Calculated properties

Task: estimate the r²SCAN result for Sn2SrBaSe4 (#10) (remark: doubtful).
Answer: direction-averaged hole mass mh (harmonic mean) 0.335 m₀

Q: What does PBEsol give for BiInKCs (#160)?
A: The direction-averaged hole mass mh (harmonic mean) is 0.628 m₀.

Task: estimate the rVV10 result for C7H4Br2Se (#11) (remark: doubtful).
Answer: direction-averaged hole mass mh (harmonic mean) 2.519 m₀

Task: estimate the optB86b-vdW result for NbTlNa2O4 (#121) (+2% biaxial strain in the (110) plane).
Answer: direction-averaged hole mass mh (harmonic mean) 3.046 m₀